an O vacancy near the interface of Al-doped HfO2/SiO2 on Si(001), 0.8 Å into the amorphous SiO2 from interface 2, the first interface of SiO2 with HfO2, total charge 0, reaction: Si-Si + H2O → Si-OH + H-Si | r2SCAN+rVV10 (remark: one path at one site in one model; an end point may not be fully relaxed; not checked against measurements) | relative energy of the initial state (zero: separated neutral site and H2O gas molecule) -0.15 eV | ΔE_TS vs. neutral site + H2O(g) 1.42 eV | energy of the final state with respect to the neutral site plus free H2O -1.45 eV
O vacancy near the interface of amorphous SiO2 on single-layer MoS2, 8.0 Å into the amorphous SiO2 from interface 1, total charge 0, reaction: Si-Si + H2O → Si-OH + H-Si | RPBE (remark: one path at one site in one model; may include a change elsewhere in the stack; not checked against measurements) | relative energy of the initial state (zero: separated neutral site and H2O gas molecule) 0.82 eV | ΔE_TS vs. neutral site + H2O(g) 1.30 eV | energy of the final state with respect to the neutral site plus free H2O -1.52 eV
O vacancy near the o-HfO2(100)/a-SiO2 interface, 1.9 Å into the amorphous SiO2 from interface 1, total charge 0, reaction: Si-Si + H2O → Si-OH + H-Si | HSE06 (remark: one path at one site in one model; the bonds that change differ from those named; not checked against measurements) | relative energy of the initial state (zero: separated neutral site and H2O gas molecule) -0.50 eV | ΔE_TS vs. neutral site + H2O(g) 1.79 eV | energy of the final state with respect to the neutral site plus free H2O -0.01 eV